Simulation summary

[optB88-vdW] AgIrZrSc in F4̄3m, neutral vacancy on the Ir sublattice, cell size N_atoms = 32: density of electronic states g(E) within roughly 0.4 eV on either side of the Fermi level = 0.832 states/eV per atom
[r²SCAN+SOC] Zr₅Te₆ in P3̄m1: density of electronic states g(E) within roughly 0.4 eV on either side of the Fermi level = 0.558 states/eV per atom
[LDA] Ag₂Mg₆Ba in P4/mmm: density of electronic states g(E) within roughly 0.4 eV on either side of the Fermi level = 0.495 states/eV per atom
[HSE12s] AlCu₄Ca₂Ge₃ in P4̄m2, neutral vacancy on the Ge sublattice (5-fold site), cell size N_atoms = 30: density of electronic states g(E) within roughly 0.4 eV on either side of the Fermi level = 0.332 states/eV per atom
[r²SCAN+SOC] Zn₂AuRu in P4/mmm, neutral Zn-on-Au antisite, cell size N_atoms = 32: density of electronic states g(E) within roughly 0.4 eV on either side of the Fermi level = 0.369 states/eV per atom
[r²SCAN+SOC] TiTaNb in P3m1, Sc substituting for Ti, 1 in 9: density of electronic states g(E) within roughly 0.4 eV on either side of the Fermi level = 1.333 states/eV per atom
[rev-vdW-DF2] CrB-type scandium monosilicide in Cmcm: density of electronic states g(E) within roughly 0.4 eV on either side of the Fermi level = 0.543 states/eV per atom
[vdW-DF3-opt2] AlZn₂Ca₅ in Fmmm: density of electronic states g(E) within roughly 0.4 eV on either side of the Fermi level = 0.885 states/eV per atom
[HISS] NbTa₂B₆ in P3̄1m, Zr substitutional on Ta, 1 out of 6: density of electronic states g(E) within roughly 0.4 eV on either side of the Fermi level = 0.255 states/eV per atom
[PBEsol] In₄CuAg in P4/mmm: density of electronic states g(E) within roughly 0.4 eV on either side of the Fermi level = 0.352 states/eV per atom
[SCAN+rVV10] Hf₂Ti₃C₂N₃ in R3̄m: density of electronic states g(E) within roughly 0.4 eV on either side of the Fermi level = 0.309 states/eV per atom
[PBEsol] LaYPd2 in P4/mmm, Pt substituting for Pd, 1 in 16: density of electronic states g(E) within roughly 0.4 eV on either side of the Fermi level = 0.789 states/eV per atom
[optB88-vdW] InNb₃ in Pm3̄n, W substitutional on In, 1 out of 8: density of electronic states g(E) within roughly 0.4 eV on either side of the Fermi level = 1.175 states/eV per atom
[r²SCAN] NaLiRu2O4 in Fdd2: density of electronic states g(E) within roughly 0.4 eV on either side of the Fermi level = 0.467 states/eV per atom, mixing energy relative to LiRuO₂ and NaRuO₂ in the Pnnm structure = 3.769 meV per atom
[BLYP] In₃RhIr₂Mg₃ in P6̄2m, neutral vacancy on the In sublattice, cell size N_atoms = 27: density of electronic states g(E) within roughly 0.4 eV on either side of the Fermi level = 0.433 states/eV per atom
[HSE03] Sn₄Au₃Ba₂As in P4̄m2, neutral vacancy on the Ba sublattice, cell size N_atoms = 30: density of electronic states g(E) within roughly 0.4 eV on either side of the Fermi level = 0.403 states/eV per atom